DFT results

We ran r²SCAN on orthorhombic Ni3 Sn1 Y4 (Pmm2) and found that its formation energy is -0.4 eV atom⁻¹. We ran r²SCAN on tetragonal Pd1 Pt6 Sc1 (P4/mmm) and found that its formation energy is -0.6 eV atom⁻¹.